Computed values

We ran PBE on rhombohedral Sb (+2% equibiaxial strain in (0001), other strain components zero) and found that its elastic strain energy is 8.472 meV atom⁻¹ and its direction-averaged in-plane stress σip (positive for tension) is 2.042 GPa. We ran PBE on Li4Sc5Cr2 in Pbam and found that its largest local magnetic moment (spin contribution) is 2.700 μ_B. When RbSe₆Te₂ in R3̄m is calculated with r2SCAN+D3(BJ), the density of states within about 0.4 eV of the Fermi energy is 0.475 states/eV per atom. When CsCl-type AuZn (ε_biax = +1% in the (001) plane) is calculated with PBE, the wavenumber of the lowest-lying optical phonon at the Brillouin zone centre (negative if imaginary) is 125.9 cm^-1. We ran LDA on InGaAl2P4 in Cm (-1.5% biaxial strain in the (001) plane) and found that its conduction-band effective mass is 0.33 m_0. We ran SevenNet-l3i5 (machine-learned potential) on AgK₅Se₃ in P6̄2m and found that its E_form is -0.90 eV per atom. When NiPdSi₂ in Pmn2₁ is calculated with PBE, the N(EF) is 0.295 states/eV per atom. When HfN₃TiZr in Imm2 (ε_biax = +0.75% in the (001) plane) is calculated with PET-MAD-S 1.6 (machine-learned potential), the elastic strain energy is 1.694 meV atom⁻¹ and the direction-averaged in-plane stress σip (positive for tension) is 3.217 GPa. We ran PBE on Co3InN in Pm-3m and found that its density of states within about 0.2 eV of the Fermi energy is 0.597 states/eV per atom, its degree of spin polarisation around EF is -38.20 % and its largest local magnetic moment (spin contribution) is 0.948 μ_B. When Hf3Ti2N5 in R-3m (-0.75% biaxial strain in the (0001) plane) is calculated with PET-OMAD-S (machine-learned potential), the cell volume per atom is 10.5 A^3/atom. When CrN₅Ti₃Zr in I4mm is calculated with r²SCAN (remark: doubtful: it includes the strain energy of another functional's geometry), the E_form is -1.67 eV per atom. We ran PET-OMat-S (machine-learned potential) on HfO₄Zr in Pmmn (ε_biax = +1.6% in the (001) plane) and found that its elastic strain energy is 9.777 meV atom⁻¹ and its direction-averaged in-plane stress σip (positive for tension) is 8.343 GPa. When Au₂N₃PRb₂Zr₂ in Fmm2 is calculated with PBEsol, the calculated Eg (direct) is 0.557 eV. When HfO₈TiZr₂ in Pmm2 is calculated with PBE, the E_form is -3.29 eV per atom. When F₅K₂MnRb in P4/mbm is calculated with PBE+U, the unit-cell parameter a is 7.274 Å and the c-axis lattice parameter is 6.552 Å. When MgNiO₂ in R3̄m is calculated with mBJ, the orientationally averaged effective hole mass (harmonic average) is 2.037 m_0 and the largest local magnetic moment (spin contribution) is 1.767 μ_B.